Task: estimate the HISS result for Pd3PtNi6 (Pm) (remark: doubtful: the cells may be in different spin or electronic states, so their differences needn't come from the stated change).
Answer: electronic density of states near the Fermi level (within about 0.4 eV) 0.270 states/eV per atom, spin polarisation near the Fermi level -19.16 % and maximum local spin moment 1.387 Bohr magnetons

Q: What does r2SCAN+SOC give for tetragonal Au6CaGe2 (P4/mmm)?
A: The electronic density of states near the Fermi level (within about 0.4 eV) is 0.299 states/eV per atom.

Q: What does GGA-PBEsol give for Al substituting for B (7-fold site) in FeB4 (P63/mmc) (1 in 32)?
A: The electronic density of states near the Fermi level (within about 0.4 eV) is 0.344 states/eV per atom and the spin polarisation near the Fermi level is 1.09 %.

Q: What does GGA-PBEsol give for a neutral Pt-on-Zr antisite in Zr2V3Pt (P63/mmc) (36-atom cell)?
A: The electronic density of states near the Fermi level (within about 0.4 eV) is 1.032 states/eV per atom.

Task: estimate the r²SCAN result for orthorhombic MoW2HfSi8 (Fmmm).
Answer: electronic density of states near the Fermi level (within about 0.4 eV) 0.269 states/eV per atom

Task: estimate the r²SCAN result for In substituting for Pb in PbSi3 (P-4m2) (1 in 8).
Answer: electronic density of states near the Fermi level (within about 0.4 eV) 0.178 states/eV per atom

Task: estimate the r²SCAN result for an As substitutional on N (As(N)) in monoclinic BiCsN (C2/m) (on 1 of 8 sublattice sites).
Answer: electronic density of states near the Fermi level (within about 0.4 eV) 0.549 states/eV per atom

Q: What does HSE03 give for hexagonal Cu4Hf3SiGe (P-6)?
A: The electronic density of states near the Fermi level (within about 0.4 eV) is 0.272 states/eV per atom.

Task: estimate the AM05 result for an In substitutional on Sc (In(Sc)) (site 1 of 3) in rhombohedral Sc5Y3S8 (R-3m) (on 1 of 10 sublattice sites).
Answer: electronic density of states near the Fermi level (within about 0.4 eV) 0.474 states/eV per atom

Q: What does HSE give for a Rh substitutional on Co (Rh(Co)) in hexagonal Co3Ta (P63/mmc) (on 1 of 18 sublattice sites)?
A: The electronic density of states near the Fermi level (within about 0.4 eV) is 0.524 states/eV per atom.

Task: estimate the vdW-DF2 result for W substituting for Mo (next to 4 Mo, 1 Ta and 3 Ti) in Ti3TaMo8 (Immm) (1 in 24).
Answer: electronic density of states near the Fermi level (within about 0.4 eV) 0.883 states/eV per atom

Q: What does r2SCAN+SOC give for a neutral In vacancy (site 2 of 2) in Au15AgIn4 (P4/mmm) (40-atom cell)?
A: The electronic density of states near the Fermi level (within about 0.4 eV) is 0.327 states/eV per atom.

Q: What does revTPSS give for monoclinic PtLaGe2 (P21/m)?
A: The electronic density of states near the Fermi level (within about 0.4 eV) is 0.396 states/eV per atom.

Task: estimate the GGA-PBEsol result for an Ir substitutional on Nb (Ir(Nb)) in a sheet of Nb2PdTe6 (on 1 of 6 sublattice sites).
Answer: electronic density of states near the Fermi level (within about 0.4 eV) 0.369 states/eV per atom

Q: What does GGA-PBEsol give for Fe substituting for Co in Zr2Co6B (Fm-3m) (1 in 24)?
A: The electronic density of states near the Fermi level (within about 0.4 eV) is 0.882 states/eV per atom, the spin polarisation near the Fermi level is -11.37 %, the total spin moment per cell is 5.434 Bohr magnetons and the maximum local spin moment is 0.465 Bohr magnetons.

Task: estimate the r2SCAN+SOC result for Ge substituting for O (3-fold site) in CaCu2O3 (Pmmn) (1 in 24).
Answer: electronic density of states near the Fermi level (within about 0.4 eV) 0.262 states/eV per atom